DFT results

Crystal & Symmetry & System & Method & Remark & Result \\
\hline
Mn1 N2 Zr4 & Cmcm, #63 & - & r2SCAN & - & Weiss temperature θ$_W$ -178 K \\
Na3 O3 Sb1 & I-43m, #217 & temperature: 300 K & r2SCAN & - & lattice thermal conductivity 3.0 W/m·K; lattice thermal conductivity at a grain size of 100 nm 2.0 W/m·K; phonon thermal diffusivity 1.3 mm²/s; percentage of κ$_{lat}$ carried by phonon coherences 13 \\
GeSb$_2$Te$_4$(0001) grown on AgInSe$_2$(101) & - & - & r2SCAN+rVV10 with HSE06 band edges & this method missed its lab check & ΔE$_c$ (GeSb$_2$Te$_4$ relative to AgInSe$_2$) 0.23 eV \\
PtInGa3 & P21/m & - & r2SCAN & - & electric field gradient V$_{zz}$ at Pt -12.7 ×10²¹ V/m²; asymmetry parameter η of the Pt EFG tensor 0.50 \\
Ga2 Mn1 O8 Sb1 & Cmmm, #65 & - & HSE06 & - & maximum absolute site-projected moment within Mn spheres 2.71 μ_B; maximum absolute site-projected moment within O spheres 0.71 μ_B \\
Ag3 Ir2 Li1 O6 & C2/m, #12 & - & r2SCAN & - & magnitude of the Ir spin magnetic moment with spin-orbit coupling 0.35 μ_B; net spin moment with SOC 1.59 μB per formula unit \\
kyanite (Al$_2$SiO$_5$) & - & titanium incorporated on the aluminum sublattice, 2i site, fractional coordinates 0.45, 0.7, 0.7, growth regime where this defect forms most readily & r2SCAN with HSE06 band edges & - & formation energy at the VBM for charge state 0 0.54 eV \\
B4 Ca2 Ir2 Ru3 & Fmmm, #69 & - & r2SCAN & - & electric field gradient V$_{zz}$ at Ir 23.1 ×10²¹ V/m²; asymmetry parameter η of the Ir EFG tensor 0.31 \\